* InSnSb [#160], (11-20) face, 6.3-Å-thick slab: mBEEF DOS near E_F (about ±0.2 eV) 0.184 states/eV per atom